Simulation summary

* Ga<sub>4</sub>PAsSb<sub>2</sub> (space group Amm2), neutral gallium-site vacancy (next to 1 As, 1 P and 2 Sb), 32-atom cell, from the pure elements: PBEsol (remark: doubtful) energy of formation 2.2 eV
* Ni<sub>2</sub>SrTeO<sub>6</sub> (space group R3), neutral copper in an interstitial position, 40-atom cell, from the pure elements: PBEsol energy of formation 2.0 eV
* InPd<sub>5</sub> (space group R32), neutral indium-site vacancy, 24-atom cell, Pd-rich: r²SCAN energy of formation 1.6 eV
* CuAgPS<sub>4</sub> (space group I-4), neutral silver-site vacancy, 35-atom cell, from the pure elements: OFR2 (remark: doubtful: it includes the strain energy of another functional's geometry) energy of formation 1.1 eV
* CdPb<sub>4</sub>S<sub>5</sub> (space group Immm), neutral lead interstitial, 30-atom cell, from the pure elements: PBEsol energy of formation 2.2 eV
* Al<sub>5</sub>Ga<sub>2</sub>InN<sub>8</sub> (space group C222), neutral aluminum on the gallium site, 32-atom cell, from the pure elements: HSE06 (remark: doubtful: it includes the strain energy of another functional's geometry) energy of formation -1.9 eV
* Sb<sub>4</sub>SeTe<sub>5</sub> (space group Cm), neutral selenium on the tellurium site (site 3 of 5), 30-atom cell, from the pure elements: LDA (remark: doubtful: it includes the strain energy of another functional's geometry) energy of formation -0.2 eV
* ZnZr<sub>8</sub>N<sub>4</sub> (space group P-1), neutral zinc interstitial, 26-atom cell, from the pure elements: PET-OMat-S (machine-learned potential) energy of formation 1.3 eV
* YbCrO<sub>3</sub> orthochromite, neutral oxygen-site vacancy (4-fold site), 40-atom cell, from the pure elements: PBEsol energy of formation 5.7 eV
* Ti<sub>2</sub>ZrBa<sub>3</sub>O<sub>9</sub> (space group Amm2), neutral oxygen-site vacancy (next to 2 Ti), 30-atom cell, from the pure elements: PBEsol energy of formation 5.9 eV
* SrPd4Si2 (space group P42/mnm), neutral B interstitial, 28-atom cell, from the pure elements: LDA (remark: doubtful: it includes the strain energy of another functional's geometry) energy of formation 0.8 eV
* VMo<sub>3</sub>S<sub>6</sub>Se<sub>2</sub> (space group P3m1), neutral sulfur-site vacancy (site 3 of 6), 36-atom cell, from the pure elements: r2SCAN+D3(BJ) energy of formation 3.4 eV
* Zn<sub>8</sub>IrMg<sub>3</sub> (space group Cm), neutral zinc-site vacancy (site 3 of 4), 36-atom cell, from the pure elements: r²SCAN (remark: doubtful: a label or description may not fit the structure that was computed) energy of formation 0.2 eV
* InCu<sub>4</sub>La (space group F-43m), neutral copper-site vacancy, 24-atom cell, from the pure elements: LDA (remark: doubtful: it includes the strain energy of another functional's geometry) energy of formation 1.0 eV
* AuCu7Sn8 (space group P-3m1), neutral Cu vacancy (site 4 of 4), 48-atom cell, from the pure elements: r²SCAN energy of formation 0.6 eV
* InB5N4As2 (space group Cm), neutral B vacancy (site 1 of 5), 36-atom cell, from the pure elements: SG4 (remark: doubtful: it includes the strain energy of another functional's geometry) energy of formation 0.7 eV
* AgS2 (space group P2/c), neutral S vacancy (site 2 of 2), 24-atom cell, S-rich: r2SCAN+D3(BJ)-ATM energy of formation 1.4 eV
* Sr2Cu4GeP3 (space group P-4m2), neutral P vacancy (5-fold site), 40-atom cell, from the pure elements: HSE06 (remark: doubtful: it includes the strain energy of another functional's geometry) energy of formation 2.3 eV
* CaRuO4 (space group I41), neutral Cu interstitial, 24-atom cell, from the pure elements: MACE-MPA-0 (machine-learned potential) energy of formation 0.4 eV
* In3P2As (space group Pmm2), neutral P vacancy (site 1 of 3), 24-atom cell, from the pure elements: PET-OMat-S (machine-learned potential) energy of formation 2.1 eV
* Pt<sub>5</sub>ScSi (space group P4/mmm), neutral platinum on the silicon site, 28-atom cell, from the pure elements: MACE-MPA-0 (machine-learned potential) energy of formation 3.5 eV
* Pt<sub>2</sub>Ta (space group Immm), neutral tantalum-site vacancy, 27-atom cell, Ta-rich: PBEsol energy of formation 3.8 eV
* PtLa<sub>4</sub> (space group I4/m), neutral lanthanum interstitial, 25-atom cell, Pt-rich: LDA (remark: doubtful: it includes the strain energy of another functional's geometry) energy of formation -0.1 eV
* Pb3Zr2TiO9 (space group P3m1), neutral O vacancy (next to 1 Ti), 30-atom cell, from the pure elements: HSE06 (remark: doubtful: it includes the strain energy of another functional's geometry) energy of formation 4.8 eV